DFT results

When Mg4Pt2Ag (R-3m) is calculated with rev-vdW-DF2 (remark: doubtful: it includes the strain energy of another functional's geometry), the formation enthalpy is -0.62 eV atom⁻¹.
When RuNi5Cu4 (P4/mmm) is calculated with PBEsol, the formation enthalpy is 0.06 eV atom⁻¹.
We ran PBEsol on MgPd5Zn2 (I4/mmm) and found that its formation enthalpy is -0.56 eV atom⁻¹.
We ran r2SCAN on Mo2N (dimolybdenum nitride) (P-31m) and found that its formation enthalpy is -0.32 eV atom⁻¹. As measured, Mo2N (phase not stated) has a formation enthalpy of -19.5 kcal/mol (298.15 K, combustion calorimetry).